Computed values

Within PBEsol on HSE06 geometries, a F_C-V_Si pair in 4H-SiC (4H polytype, charge 0, spin 1/2, on the hexagonal site of C and the quasi-cubic site of Si, about C1 symmetry, nucleus: Si with 4 C at 1.83 to 1.90 Å, 1.83 Å from the atom with the most spin, the 3rd highest in isotropic coupling's size of 3 such) is found to have an atomic spin population (Voronoi partitioning) of 0.016 electrons.
Within PBEsol on HSE06 geometries, V_Ga in GaP (charge -2, spin 1/2, about C3v symmetry, nucleus: P with 4 Ga at 2.36 to 2.39 Å, 3.83 Å from the atom with the most spin, mean of 3 alike) is found to have an atomic spin population (Voronoi partitioning) of 0.042 electrons.
Re_Si in Si (charge 0, spin 1/2, about D2d symmetry, nucleus: Si with 4 Si at 2.35 to 2.36 Å, 4.52 Å from the atom with the most spin, mean of 4 alike) was studied in r2SCAN on HSE06 geometries (remark: a mean over unlike nuclei or directions), where its atomic spin population (Voronoi partitioning) equals 0.001 electrons.
A vacancy of Si in zinc-blende SiGe (space group F-43m) (an ordered alloy, charge -2, spin 1, about C3v symmetry, nucleus: Si with 4 Ge at 2.40 to 2.41 Å, 6.22 Å from the atom with the most spin, mean of 6 alike) was studied in HSE06 hybrid DFT (remark: the ground state is unsure), where its atomic spin population (Voronoi partitioning) equals 0.016 electrons, its s-orbital spin population in the atom's PAW sphere equals 0.001 electrons and its atomic p spin population ρp (PAW sphere) equals 0.006 electrons.
Ti on Hf's site in monoclinic HfO2 (space group P21/c) (charge -2, spin 1, about C1 symmetry, nucleus: Hf with 7 O at 1.97 to 2.29 Å, 3.92 Å from the atom with the most spin) was studied in HSE06 hybrid DFT, where its atomic spin population (Voronoi partitioning) equals 0.009 electrons and its d-orbital spin population in the atom's PAW sphere equals 0.008 electrons.
Within PBEsol on HSE06 geometries, C on Si's site next to C on Si's site in beta-Si3N4 (space group P63/m) (charge +1, spin 1/2, about Cs symmetry, nucleus: Si with 4 N at 1.71 to 1.77 Å, 3.95 Å from the atom with the most spin, mean of 2 alike) is found to have an atomic spin population (Voronoi partitioning) of 0.003 electrons.
Within PBEsol on HSE06 geometries, B on Si's site next to interstitial Cu in α-quartz SiO2 (space group P3221) (charge -1, spin 1/2, about C2 symmetry, nucleus: Cu with 2 O at 2.07 Å and 1 Si at 2.34 Å, part of the defect and with the most spin) (remark: this charge is never the stable one) is found to have an atomic spin population (Voronoi partitioning) of 0.333 electrons.
Within HSE06 hybrid DFT, Ga_Sn in rutile SnO2 (space group P42/mnm) (charge +1, spin 1, about C2v symmetry, nucleus: Sn with 6 O at 2.02 to 2.19 Å, 2.19 Å from the atom with the most spin, mean of 2 alike) is found to have an atomic spin population (Voronoi partitioning) of -0.006 electrons, a s-orbital spin population in the atom's PAW sphere of -0.003 electrons, an atomic p spin population ρp (PAW sphere) of -0.006 electrons, a d-orbital spin population in the atom's PAW sphere of -0.003 electrons and a f-projected spin magnetization within the atom's PAW sphere of 0.001 electrons.